atomistic model 2 of SiO₂ on the (001) surface of silicon, Si atom (bonded to 2 O at 1.64 to 1.65 Å and 2 Si at 2.39 to 2.41 Å; 1.6 Å from the defect's centre; 1.4 Å into the Si from the interface) at a regular Si-Si bond with added H (charge -1; 1.6 Å into the Si from the interface) in a stack by HSE06 ΔSCF (remark: atoms' shifts narrowly missed their lab check; one small model of the interface; the frozen core made Si's shifts 12% too large in test molecules) => core-level Si 2p binding-energy shift (relative to the mean line inside the Si without the defect) 0.64 eV
4H-silicon carbide, C interstitial (Cᵢ), 4H polytype, charge +2, on the C site with 4 Si at 1.89 Å, atom: Si with 4 C at 1.84 to 1.89 Å, 1.9 Å from the defect by HSE06 ΔSCF on r²SCAN geometries (remark: such values missed their lab check; the frozen core may make Si's shifts 10 to 20% too large) => core-level Si 2p binding-energy shift (relative to the same site in the perfect crystal) 1.34 eV, core-level Si 2p binding-energy shift (relative to the mean over Si's sites in the perfect crystal) 1.32 eV
silicon, S–Au complex (SSi–AuSi), charge -1, atom: Si with 3 Si at 2.32 to 2.34 Å and 1 Au at 2.34 Å, 2.3 Å from the defect by PBEsol ΔSCF on r²SCAN geometries (remark: such values missed their lab check; one k-point can split like atoms by about 0.3 eV; the frozen core may make Si's shifts 10 to 20% too large) => core-level Si 2p binding-energy shift (relative to the perfect crystal) -0.94 eV
(001)Si/Al₂O₃ structure, Si atom (bonded to 3 Si at 2.38 to 2.43 Å; 0.0 Å from the defect's centre; 0.2 Å into the Si from the interface) at a Si dangling bond (backed by three Si) (charge -1; 0.2 Å into the Si from the interface) in a stack by r²SCAN ΔSCF on HSE06 geometries (remark: atoms' shifts narrowly missed their lab check; one small model of the interface; the frozen core made Si's shifts 12% too large in test molecules) => core-level Si 2p binding-energy shift (relative to the same atom without the defect) -1.41 eV